Calculated properties

[the RPA on formation and cohesion (on r2SCAN's orbitals)] phosphorus pentaselenide (space group Fdd2, #43): cohesive energy by the RPA = 2.66 eV per atom, formation energy by the RPA = -0.01 eV per atom
[the RPA on formation and cohesion (on r2SCAN's orbitals)] D019 Mn3Ga (space group P63/mmc): cohesive energy by the RPA = 2.66 eV per atom